Formula & Symmetry & Case & Functional & Bulk modulus [GPa] & experiment \\
\hline
alpha-BeSO$_{4}$ & - & - & MACE-MPA-0 (machine-learned potential) & 30 & - \\
cubic BaSrHf₂O₆ & Fm-3m & - & GGA-PBEsol & 176 & - \\
monoclinic Zr$_{2}$SiGe$_{3}$N$_{8}$ & No. 8 & - & PET-OMAD-S (machine-learned potential) & 203 & - \\
trigonal HfMoN & No. 156 & - & SevenNet-l3i5 (machine-learned potential) & 280 & - \\
cubic GeTe & No. 225 & in the MnTe lattice & GGA-PBEsol & 105 & unstrained GeTe (R3m): bulk modulus = 49.9 GPa \\
triclinic SrGe$_{2}$O$_{5}$ & No. 2 & - & SevenNet-0 (machine-learned potential) & 110 & - \\
rhombohedral AlH$_{3}$ & No. 167 & - & GGA-PBE & 28 & bulk modulus = 47.9 GPa (298 K, DAC XRD compression) \\
rhombohedral ScGaO$_{3}$ & No. 161 & - & MACE-MPA-0 (machine-learned potential) & 169 & - \\
orthorhombic IrNiSi$_{2}$ & No. 31 & - & PET-OMat-S (machine-learned potential) & 186 & - \\
tetragonal HfZr$_{4}$O$_{10}$ & No. 139 & - & SevenNet-l3i5+D3(BJ) (machine-learned potential) & 240 & - \\
Ge3C & P-4m2 & - & GGA-PBE & 92 & - \\
face-centered cubic Pd & - & - & r²SCAN & 184 & bulk modulus = 189 GPa (fcc, 293 K, adiabatic) \\